crystal; system; functional; remark; result
GaAs (space group F-43m) doped with N to 1.4×10²¹ cm⁻³ (6.25% substitution of As); non-SOC calculation, ordered array of neutral impurities, host at its undoped r2SCAN lattice constants; LAK on r²SCAN geometries; not checked against measurements; Ec(L) − E_CBM in the undoped host 0.276 eV
SiGe (F-43m) with Al on 1.56% of the Ge sites (3.7×10²⁰ cm⁻³); ordered alloy, periodic array of neutral dopants, at the undoped r2SCAN lattice, no spin-orbit coupling; LAK on r²SCAN geometries; not checked against measurements; "Ec(L) − E_CBM in the undoped host 0.451 eV; L-valley energy relative to the conduction band edge (doped minus undoped) 0.001 eV"
germanium-doped GaAs (F-43m) with a dopant concentration of 8.1×10²⁰ atoms/cm³ (3.7% of the gallium replaced); non-SOC calculation, ordered array of neutral impurities, host at its undoped r2SCAN lattice constants; TASK on r²SCAN geometries; "not checked against measurements; its carriers are neither clearly free nor bound"; Ec(L) − E_CBM in the undoped host 0.337 eV
carbon-doped SiGe (F-43m) with a dopant concentration of 2.2×10²⁰ atoms/cm³ (0.926% of the germanium replaced); neutral dopants arranged periodically in an ordered alloy, fixed undoped r2SCAN cell, without spin-orbit interaction; r2SCAN meta-GGA; not checked against measurements; "Ec(L) − E_CBM in the undoped host 0.421 eV; L-valley energy relative to the conduction band edge (doped minus undoped) -0.065 eV"
selenium-doped GaAs (F-43m) with a dopant concentration of 3.4×10²⁰ atoms/cm³ (1.56% of the arsenic replaced); non-SOC calculation, ordered array of neutral impurities, host at its undoped r2SCAN lattice constants; LAK on r²SCAN geometries; not checked against measurements; "Ec(L) − E_CBM in the undoped host 0.271 eV; L-valley energy relative to the conduction band edge (doped minus undoped) 0.039 eV"
GaAs (space group F-43m) doped with C to 1.4×10²¹ cm⁻³ (6.25% substitution of Ga); non-SOC calculation, ordered array of neutral impurities, host at its undoped r2SCAN lattice constants; LAK on r²SCAN geometries; "not checked against measurements; its carriers are neither clearly free nor bound"; Ec(L) − E_CBM in the undoped host 0.276 eV
nitrogen-doped SiGe (F-43m) with a dopant concentration of 2.2×10²⁰ atoms/cm³ (0.926% of the silicon replaced); neutral dopants arranged periodically in an ordered alloy, fixed undoped r2SCAN cell, without spin-orbit interaction; LAK on r²SCAN geometries; not checked against measurements; Ec(L) − E_CBM in the undoped host 0.451 eV
cadmium-doped GaAs (F-43m) with a dopant concentration of 3.4×10²⁰ atoms/cm³ (1.56% of the gallium replaced); non-SOC calculation, ordered array of neutral impurities, host at its undoped r2SCAN lattice constants; r2SCAN meta-GGA; not checked against measurements; "Ec(L) − E_CBM in the undoped host 0.410 eV; L-valley energy relative to the conduction band edge (doped minus undoped) 0.000 eV"
thallium-doped SiGe (F-43m) with a dopant concentration of 7.3×10²⁰ atoms/cm³ (3.12% of the germanium replaced); neutral dopants arranged periodically in an ordered alloy, fixed undoped r2SCAN cell, without spin-orbit interaction; r2SCAN meta-GGA; not checked against measurements; "Ec(L) − E_CBM in the undoped host 0.421 eV; L-valley energy relative to the conduction band edge (doped minus undoped) 0.009 eV"
SiGe (F-43m) with Ga on 6.25% of the Ge sites (1.5×10²¹ cm⁻³); ordered alloy, periodic array of neutral dopants, at the undoped r2SCAN lattice, no spin-orbit coupling; r2SCAN meta-GGA; not checked against measurements; "Ec(L) − E_CBM in the undoped host 0.421 eV; L-valley energy relative to the conduction band edge (doped minus undoped) 0.029 eV"
GaAs (F-43m) with Si on 6.25% of the Ga sites (1.4×10²¹ cm⁻³); periodic array of neutral dopants, at the undoped r2SCAN lattice, no spin-orbit coupling; TASK on r²SCAN geometries; not checked against measurements; "Ec(L) − E_CBM in the undoped host 0.340 eV; L-valley energy relative to the conduction band edge (doped minus undoped) -0.015 eV"
lead-doped SiGe (F-43m) with a dopant concentration of 7.3×10²⁰ atoms/cm³ (3.12% of the silicon replaced); neutral dopants arranged periodically in an ordered alloy, fixed undoped r2SCAN cell, without spin-orbit interaction; TASK on r²SCAN geometries; not checked against measurements; "Ec(L) − E_CBM in the undoped host 0.541 eV; L-valley energy relative to the conduction band edge (doped minus undoped) 0.001 eV"
GaAs (space group F-43m) doped with Bi to 1.4×10²¹ cm⁻³ (6.25% substitution of As); non-SOC calculation, ordered array of neutral impurities, host at its undoped r2SCAN lattice constants; HSE06 on r²SCAN geometries; not checked against measurements; "Ec(L) − E_CBM in the undoped host 0.414 eV; L-valley energy relative to the conduction band edge (doped minus undoped) -0.019 eV"
SiGe (space group F-43m) doped with C to 1.5×10²¹ cm⁻³ (6.25% substitution of Si); neutral dopants arranged periodically in an ordered alloy, fixed undoped r2SCAN cell, without spin-orbit interaction; TASK on r²SCAN geometries; not checked against measurements; Ec(L) − E_CBM in the undoped host 0.541 eV
SiGe (space group F-43m) doped with Ga to 1.5×10²¹ cm⁻³ (6.25% substitution of Si); neutral dopants arranged periodically in an ordered alloy, fixed undoped r2SCAN cell, without spin-orbit interaction; r2SCAN meta-GGA; not checked against measurements; "Ec(L) − E_CBM in the undoped host 0.421 eV; L-valley energy relative to the conduction band edge (doped minus undoped) 0.017 eV"
selenium-doped GaAs (F-43m) with a dopant concentration of 6.9×10²⁰ atoms/cm³ (3.12% of the arsenic replaced); non-SOC calculation, ordered array of neutral impurities, host at its undoped r2SCAN lattice constants; r2SCAN meta-GGA; not checked against measurements; "Ec(L) − E_CBM in the undoped host 0.409 eV; L-valley energy relative to the conduction band edge (doped minus undoped) 0.043 eV"
zinc-doped GaAs (F-43m) with a dopant concentration of 6.9×10²⁰ atoms/cm³ (3.12% of the gallium replaced); non-SOC calculation, ordered array of neutral impurities, host at its undoped r2SCAN lattice constants; r2SCAN meta-GGA; not checked against measurements; "Ec(L) − E_CBM in the undoped host 0.409 eV; L-valley energy relative to the conduction band edge (doped minus undoped) 0.001 eV"
GaAs (space group F-43m) doped with Zn to 1.4×10²¹ cm⁻³ (6.25% substitution of Ga); non-SOC calculation, ordered array of neutral impurities, host at its undoped r2SCAN lattice constants; LAK on r²SCAN geometries; not checked against measurements; "Ec(L) − E_CBM in the undoped host 0.276 eV; L-valley energy relative to the conduction band edge (doped minus undoped) -0.003 eV"